formula & symmetry & case & method & remark & result \\
\hline
H2 adsorbed on Ni-terminated δ-Ni2Si(100) (axes b < a < c) & - & - & r2SCAN+rVV10//rev-vdW-DF2 & the same calculation in rev-vdW-DF2 missed its lab check & adsorption energy (negative if bound) -0.73 eV \\
the reaction Ru(CH2CHCHCH2)(PhEt)* → Ru(PhEt)* + CH2CHCHCH2* on Ru(0001) precovered with 10.1 H per nm² & - & 1.59 nm² cell, PhEt: ethylbenzene & harmonic transition-state theory on rev-vdW-DF2 & this method missed its lab check on clean surfaces' barriers; the barrier may be far too high, as the path may not begin at the reactant's lowest pose; the search may have missed a lower arrangement of the layer; the saddle is mainly another motion than the bond's breaking; may be too fast, as any rise to the separated fragments isn't counted & log10 of the forward rate constant in s⁻¹ (200 °C) -4.3; log10 of the forward rate constant in s⁻¹ (300 °C) -1.0; log10 of the forward rate constant in s⁻¹ (400 °C) 1.3; log10 of the reaction probability per collision from the gas (300 °C, if the layer doesn't block it) 0.0 \\
amorphous MoO3 with 4.1 OH per nm² (a model of molybdenum's native oxide) & - & reaction Mo(CO)6 → Mo(CO)5* + CO, 1.46 nm² cell, gas at 10 Pa & transition-state theory on r2SCAN+rVV10 & this method missed its lab check on sticking probabilities; from a constrained structure, not a true saddle; one patch of a glass that a learned potential made; with estimated vibrations & log10 of the net rate per site in s⁻¹, ignoring competing reactions (150 °C) -8.9; log10 of the net rate per site in s⁻¹, ignoring competing reactions (250 °C) -7.2; log10 of the net rate per site in s⁻¹, ignoring competing reactions (350 °C) -6.1; log10 of the net rate per site in s⁻¹, ignoring competing reactions (450 °C) -5.2 \\
amorphous indium gallium zinc oxide (In:Ga:Zn = 1:1:4 in atomic ratio) with interstitial hydrogen & - & mean over samples & r2SCAN + transition-state theory & a learned potential made the glass; the activation energy is too high, to judge by measurements & log10 of the defect's diffusivity in cm²/s (charge +1, at 100 °C) -16.2; log10 of the defect's diffusivity in cm²/s (charge +1, at 200 °C) -13.1; log10 of the defect's diffusivity in cm²/s (charge +1, at 300 °C) -11.1; log10 of the defect's diffusivity in cm²/s (charge +1, at 400 °C) -9.6 \\
free-standing β-Ga2O3 (-201) slab (C2/m phase) with 6 cation layers & - & indexed on a 12.2 × 3.0 × 5.8 Å cell, in-plane lattice relaxed, with areas as cut, bare & r2SCAN+rVV10 & not checked against measurements & mean bond length of O bound to 3 cations (at the surface) 1.89 Å; mean Bader charge of O bound to 3 cations (at the surface) -1.26 e; mean bond length of O bound to 4 cations (at the surface) 2.05 Å; mean Bader charge of O bound to 4 cations (at the surface) -1.31 e \\
aqueous oxidation of the Si-H bond of Si(AsH2)(SiH3)(OH)-H (a cluster model of silicon with arsenic) by H2O2 & - & 3 further explicit waters, etchant at 1 mol/L, multistep oxidation & ωB97M-V/SMD//B3LYP-D4 & this method missed its lab check; the change with temperature is unreliable & Gibbs energy barrier at 80 °C (largest rise from the reactants or any minimum reached first) 138.6 kJ/mol; log10 of the Eyring rate per bond in s⁻¹ (80 °C, 1 mol/L of etchant) -7.6 \\
isolated H⁰–B⁰ atom pair & - & lowest electronic state found, head-on collision, by centre-of-mass energy & scalar-relativistic ωB97M-V & not checked against measurements & distance of closest approach (at 1000 eV) 0.0550 Å \\
InGaZnO4 quenched into the amorphous state at 270 K ps⁻¹ & - & Ga atom (bonded to 4 O at 1.82 to 1.94 Å), defect-free, quenched sample 7 & r2SCAN & such values missed their lab check; a learned potential made the glass & quadrupole coupling C_Q of ⁷¹Ga 18.1 MHz; field-gradient asymmetry η 0.49 \\
the gas-phase dissociation GeF2Cl2⁻ → GeF2Cl⁻ + Cl & - & - & ωB97M-V//ωB97X-D3(BJ) & not checked against measurements & dissociation energy at 0 K 1.95 eV \\
α-gallium nitride & - & Zn(Ga), charge -1, atom: Ga with 4 N at 1.91 to 1.96 Å, 3.2 Å from the defect & PBEsol ΔSCF on r2SCAN geometries & such values missed their lab check, which had only other elements & core-level Ga 2p binding-energy shift (relative to the perfect crystal) -0.48 eV \\
gaseous MoCp2Me2 & - & name: bis(cyclopentadienyl)dimethylmolybdenum & ωB97M-V//ωB97X-D3(BJ) & - & change in the cation's energy on relaxing from the neutral's geometry -0.27 eV \\
a-In–Ga–Zn–O with cation ratio In:Ga:Zn = 1:1:2 & - & Zn atom (neighbours O at 1.95, 1.96, 2.00 and 2.14 Å; H at 1.67 Å; nearest metal Zn at 2.82 Å; 1.67 Å from the defect) at interstitial H (charge 0; as H on metal; nearest metals Zn at 1.7 Å, In at 2.2 Å, Zn at 2.4 Å, Zn at 2.6 Å and Zn at 3.2 Å) & r2SCAN & a learned potential made the glass; the structure isn't a minimum in HSE06; this form is never the stable one in HSE06 & net s spin on the atom (in its PAW sphere) -0.009 electrons; net p spin on the atom (in its PAW sphere) 0.002 electrons; net d spin on the atom (in its PAW sphere) 0.102 electrons \\
a-In–Ga–Zn–O with cation ratio In:Ga:Zn = 1:3:6 & - & Zn atom (bonded to 4 O; to 5 O without the defect; 2.44 Å from the defect) at interstitial H (charge -1; as a hydroxyl; nearest metals Zn at 2.3 Å, Zn at 2.4 Å, Ga at 2.4 Å, Zn at 2.7 Å and Zn at 2.9 Å) & r2SCAN & not checked against measurements; a learned potential made the glass; metals trap two of the electrons, and in HSE06 such forms are almost never as stable as charge +1; without the cell's charged background, about 0.2 eV higher per unit of positive charge; with the core hole its sign may differ & initial-state Zn 1s binding-energy shift (relative to its element's mean in the defect-free film) 0.54 eV; initial-state Zn 1s binding-energy shift (relative to the same atom without the defect) 0.02 eV \\
reaction RhCl(PF3)2* → RhCl(PF3)* + PF3* on Si-terminated MnP-type RhSi(011) (axes b < a < c) & - & - & rev-vdW-DF2 & this method missed its lab check; it probably has a faster way to split & activation barrier from the adsorbed reactant 0.80 eV; energy of the transition state relative to the gas-phase reactant -3.02 eV \\
one O2 molecule on free-standing pristine graphene & - & - & HSE06-D3(BJ) on r2SCAN+rVV10 geometries & r2SCAN+rVV10 missed its lab check on the few such cases measured & adsorption energy (in its physisorption well, negative if bound) -0.089 eV \\
Σ5 (201) twin boundary in B20 CoSi & - & - & r2SCAN & - & shortest Co-Co distance 2.61 Å; shortest Co-Si distance 2.20 Å; shortest Si-Si distance 2.37 Å \\
Si0.5Ge0.5(100)-(2×1), with one H on each dimer atom & - & reaction Ge2H6 → GeH3* + GeH3* (opening one of the surface's Si-Ge bonds), 1.22 nm² cell, gas at 10 Pa & transition-state theory on HSE06-D3(BJ)//r2SCAN+rVV10 & r2SCAN+rVV10 missed its lab check on sticking probabilities; a lower path may exist; one random arrangement of the alloy; with estimated vibrations & log10 of the rate constant of the reaction from the adsorbed state in s⁻¹ (250 °C) -11.7 \\
gaseous Cu(OEt) & - & name: ethoxocopper & ωB97M-V//ωB97X-D3(BJ) & - & Cu 4s share of the extra electron's orbital in the relaxed anion 70 %; O 2p share of the extra electron's orbital in the relaxed anion 8 %; Cu 3d share of the extra electron's orbital in the relaxed anion 5 %; share of the extra electron's orbital in the relaxed anion that lies outside the free atoms' occupied shells 15 %; root-mean-square radius of the extra electron's orbital in the relaxed anion 2.2 Å \\
isolated K⁰–Ge⁰ atom pair & - & lowest electronic state found, relative to the separate atoms & scalar-relativistic PBE0 & not checked against measurements & interaction energy (1.8 Å apart) 5.094 eV; interaction energy (2 Å apart) 2.459 eV; interaction energy (2.2 Å apart) 0.675 eV; interaction energy (2.4 Å apart) -0.489 eV; interaction energy (2.6 Å apart) -1.117 eV \\
clean RuAl(110) & - & C atom (in CF; bonded to F, and to Ru of the surface) of reacted CF3 (split into CF (on Ru) and 2 × F (on Al and Ru)), coverage 1.00 per nm² & r2SCAN+rVV10 & other products may be lower & bond length C-F 1.27 Å; bond length C-Ru (to the surface) 1.73 Å; height above the adsorbate-free surface's top heavy atom 1.9 Å \\
(111) facet of MgO, hydroxylated to 13.1 bridging OH per nm² & - & Cl atom (in ClMoO2; bonded to Mo; accepting an H bond from O) of the adsorbed product of the step O-H* + MoO2Cl2 → O-MoO2Cl* + HCl, coverage 1.09 per nm² & r2SCAN ΔSCF on r2SCAN+rVV10 geometries & its lab check passed, but had no case like this; the product may have lower forms & core-level Cl 2p3/2 binding energy (from the vacuum level of the adsorbate-free surface, calibrated to one measured line) 201.39 eV \\
LiNbO3-type lithium tantalate & - & Ni(i) & r2SCAN with HSE06 band edges & a further charge may be stable; a lower state may be missing & highest stable charge 4 e; lowest stable charge 0.00 e \\
MoAl4 & Cm & r2SCAN structure, axes c < a < b & PBEsol + Boltzmann transport with a constant mean free path & the same calculation in r2SCAN missed its lab check; the mean Hall coefficient's sign depends on the scattering that is assumed; so anisotropic that a polycrystal's value can lie far from the mean & ordinary weak-field Hall coefficient at 295 K (negative if electron-like) (averaged over directions) 6.31 ×10⁻¹⁰ m³/C \\
O vacancy with 2 F added, near the interface between amorphous SiO2 and the amorphous InGaZnO4 beneath it (model 2) & - & 5.7 Å into the amorphous SiO2 from interface 2 & HISS & one site in one model; shallow levels aren't counted & stable charge across the gap of amorphous InGaZnO4 0.00 e \\
the gas-phase dissociation LaI2(OH) → LaI2 + OH & - & - & B2GP-PLYP-D3(BJ)//ωB97X-D3(BJ) & not checked against measurements & bond dissociation energy at 0 K 5.34 eV \\
P-4m2 Si3Ge with 2.08% of the Si atoms replaced by P (7.5×10²⁰ cm⁻³) & - & ordered alloy, periodic array of neutral dopants, site beside 4 Si, at the undoped r2SCAN lattice, site symmetry -42m, no spin-orbit coupling & r2SCAN & the same calculation in HSE06 missed its lab check; another form is close in energy, and other methods may prefer it & optical effective mass (undoped host with as many electrons in rigid bands) 0.444 m_e; unscreened plasma energy (undoped host with as many electrons in rigid bands) 1.53 eV \\
wurtzite Al0.67Sc0.33N with 12.5% B on the cation sublattice & - & stress-free, one quasi-random Al26Sc16B6N48 cell, uniform polarization reversal through the layered hexagonal structure & PBEsol & - & spontaneous polarization (half the charge switched along c) 99.7 μC/cm² \\
bare Cu(111) surface & - & Si atom (bonded to O and 3 C) of intact adsorbed SiMe3(OMe), coverage 1.14 per nm² & PBEsol ΔSCF on r2SCAN+rVV10 geometries & not checked against measurements; the hole is probably overscreened in this small cell & core-level Si 2p3/2 binding-energy shift (relative to Si bonded to O and 3 C in gaseous SiMe3(OMe), after adding the adsorbate-free surface's work function) -0.31 eV \\
wet-chemical oxidation of the Si-H bond in a SiH(SiH3)2-H cluster representing silicon by aqueous ClO⁻ & - & 3 further explicit waters, etchant at 1 mol/L, multistep oxidation & PBE0-D3(BJ)/SMD//B3LYP-D4 & this method missed its lab check; the change with temperature is unreliable & log10 of the Eyring rate per bond in s⁻¹ (80 °C, 1 mol/L of etchant) -0.3 \\
the reaction SiO* → O* + Si* on Ru/Si-terminated CsCl-type RuSi(110) & - & - & rev-vdW-DF2 & - & O-Si distance in the transition state (breaking bond) 2.22 Å; magnitude of the transition state's imaginary frequency (rigid slab) 218 cm-1; net Bader charge on the adsorbate in the transition state -0.75 e; zero-point correction to the forward barrier -0.03 eV \\
polar orthorhombic (Pca21) ZrO2 with Gd on 12.5% of the cation sites, Ti on 6.25% of the cation sites and compensating vacancies on 3.12% of the O sites & - & stress-free, one quasi-random Zr26Gd4Ti2O62 cell & PBEsol & not checked against measurements; the polar phase is strongly distorted & lattice constant a 5.226 Å; lattice constant b 5.105 Å; lattice constant c 5.108 Å \\
(001)-(2×1) surface of Ge, clean away from the reaction site & - & reaction Cl* + H* → HCl(g) (recombinative desorption) at neighbouring atoms of two dimers in one row (Ge-Cl and Ge-H), 2.56 nm² cell & transition-state theory on RPBE//r2SCAN+rVV10 & r2SCAN+rVV10 missed its lab check on barriers; the products lie above the transition state & log10 of the rate constant of crossing the barrier in s⁻¹ (300 °C) 2.8; log10 of the rate constant of crossing the barrier in s⁻¹ (400 °C) 4.3; log10 of the rate constant of crossing the barrier in s⁻¹ (500 °C) 5.4 \\